Computed values

c-elemental silicon, Rh$_{Si}$, charge 0, spin 1/2, about C3v symmetry, nucleus: Si with 4 Si at 2.35 to 2.36 Å, 6.06 Å from the atom with the most spin, mean of 3 alike / PBEsol on HSE06 geometries (remark: sensitive to the k-mesh) / net spin on the atom (in its Voronoi cell) 0.036 electrons
4H-carborundum, Ti$_{Si}$–Va$_{Si}$, 4H polytype, charge -3, spin 1/2, on the hexagonal site of Si and the quasi-cubic site of Si, about C1 symmetry, nucleus: Si with 4 C at 1.83 to 1.91 Å, 1.83 Å from the atom with the most spin, the lower in isotropic coupling's size of 2 such / PBEsol on HSE06 geometries / net spin on the atom (in its Voronoi cell) 0.013 electrons
monoclinic hafnium(IV) oxide, Mo$_{i}$, charge +1, spin 1/2, about C1 symmetry, nucleus: Mo with 6 O at 2.10 to 2.23 Å and 3 Hf at 2.58 to 2.70 Å, part of the defect and with the most spin / DD-PBE0 on HSE06 geometries / net spin on the atom (in its Voronoi cell) 0.777 electrons